Computed values

| formula | space group | case | functional | remark | result |
|---|---|---|---|---|---|
| La$_2$Cu$_2$O$_5$ | Pbam, no. 55 | +1.6% biaxial strain in the (100) plane | hybrid DFT (HSE06) | - | electronic density of states near the Fermi level (within about 0.4 eV) 0.172 states/eV per atom; E$_{strained}$ − E$_{unstrained}$ 3.060 meV per atom; average in-plane stress (σ$_{xx}$ + σ$_{yy}$)/2 (tensile > 0) 2.519 GPa |
| ordered EuRhAl$_4$Si$_{0.5}$Ge$_{1.5}$ | I4mm, no. 107 | at 4 GPa | DFT (PBEsol) | - | electronic density of states near the Fermi level (within about 0.4 eV) 0.598 states/eV per atom; maximum site-projected spin moment 6.509 μ_B |
| LuPt$_2$Ge$_2$ | I4/mmm, no. 139 | - | r2SCAN-L | - | electronic density of states near the Fermi level (within about 0.4 eV) 0.493 states/eV per atom |
| Pd$_6$Au$_5$In | P2/m, no. 10 | - | hybrid DFT (HSE06) | - | electronic density of states near the Fermi level (within about 0.4 eV) 0.222 states/eV per atom |
| PbCu4SiS4Se2 | Cm, no. 8 | -2.4% biaxial strain in the (001) plane | r2SCAN+SOC | - | electronic density of states near the Fermi level (within about 0.4 eV) 0.314 states/eV per atom |
| Ba$_4$Zn$_6$TlCdSn$_8$ | I$\bar{4}$2m, no. 121 | - | hybrid DFT (HSE06) | - | electronic density of states near the Fermi level (within about 0.4 eV) 0.244 states/eV per atom |
| Fe$_3$Pt$_{12}$Cu | P4/mmm, no. 123 | - | hybrid DFT (HSE06) | not the ground state | electronic density of states near the Fermi level (within about 0.4 eV) 0.440 states/eV per atom; spin polarisation in the vicinity of the Fermi level -4.00 %; maximum site-projected spin moment 3.828 μ_B |
| AuIn$_2$ | Pnma, no. 62 | +2% biaxial strain in the (010) plane, other dimensions held | DFT (r2SCAN) | - | electronic density of states near the Fermi level (within about 0.4 eV) 0.391 states/eV per atom; E$_{strained}$ − E$_{unstrained}$ 7.728 meV per atom; average in-plane stress (σ$_{xx}$ + σ$_{yy}$)/2 (tensile > 0) 2.613 GPa |
| Ti5CrMn6 | Immm | -3% uniaxial strain along [010] | BEEF-vdW | - | electronic density of states near the Fermi level (within about 0.4 eV) 0.968 states/eV per atom |
| MoRuIrO$_6$ | P$\bar{3}$m1, no. 164 | at 4 GPa | DFT (PBEsol) | - | electronic density of states near the Fermi level (within about 0.4 eV) 0.355 states/eV per atom; spin polarisation in the vicinity of the Fermi level -24.65 % |
| InBi2Se4 | Pbam | - | OFR2 | - | electronic density of states near the Fermi level (within about 0.4 eV) 0.308 states/eV per atom |
| Fe4CoPd3B4 | Amm2 | - | DFT (PBEsol) | - | electronic density of states near the Fermi level (within about 0.4 eV) 0.681 states/eV per atom; spin polarisation in the vicinity of the Fermi level -34.84 %; maximum site-projected spin moment 2.457 μ_B |